DFT results

## NbKS2 in P-6m2, hexagonal
vdW-DF-C09 results
bulk modulus B: 82 GPa

## Ga3YB4O12 in R32, rhombohedral, at a pressure of 16 GPa
evGW@r²SCAN results
calculated direct band gap: 8.972 eV

## C14H16Cl2N2O6 in P-1, triclinic, biaxially strained by +1.2% in the (100) plane
rVV10 results
calculated direct band gap: 1.361 eV

## La2GeI2 in R-3m, at 2 GPa
rev-vdW-DF2 results
remark: doubtful: the gap is so narrow that the bands may be inverted
electron effective mass m*: 0.28 m₀

## gold cyanide in P6mm, hexagonal
PET-MAD-S 1.6+D3(BJ) (machine-learned potential) results
remark: doubtful: it relaxed to a cell whose proportions differ from the given one's by over 8%
formation energy from the elements: 0.35 eV/atom

## ZnRh2Np2 in P4/mbm, tetragonal
GGA-PBEsol results
calculated bandgap energy: 0.00 eV

## silver aluminium telluride in I-42d, tetragonal
HSE results
cell length a: 6.380 angstrom
c: 12.10 angstrom
ρ: 5.260 g/cc
⟨d_NN⟩: 2.675 angstrom
shortest center-to-vertex distance in the Al coordination polyhedron: 2.630 angstrom
maximum first-shell bond length around aluminum: 2.630 angstrom
observed: a = 6.3, c = 11.84 Å (chalcopyrite, 298 K)

## FeS6F2 in P-1, triclinic, magnetic moments reversed on every other (001) plane
DFT-LDA results
largest local magnetic moment (spin contribution): 3.558 μB

## SnPt2GeSe2 in P2_1, monoclinic, biaxially strained by -1.5% in the (001) plane
HSE results
cell length a: 6.066 angstrom
lattice parameter b: 6.037 angstrom
c: 6.257 angstrom
ρ: 10.72 g/cc
⟨d_NN⟩: 2.504 angstrom
shortest center-to-vertex distance in the Pt coordination polyhedron: 2.480 angstrom

## Ca8Bi3SbO2 in Amm2
MACE-MPA-0 (machine-learned potential) results
formation energy from the elements: -1.58 eV/atom

## Ni3PtLa2 in R-3m, rhombohedral
GGA-PBEsol results
c33: 196.7 GPa
c44: 43.43 GPa
Hill-averaged Poisson ratio: 0.346
longitudinal wave speed c_L in a polycrystal: 4.199 km s⁻¹
speed of sound (shear waves, polycrystal): 2.040 km s⁻¹
Debye temperature derived from elastic moduli: 266.6 K

## PbAu in P6_3/mmc, hexagonal
HISS+SOC results
atomic volume: 24.8 Å3/atom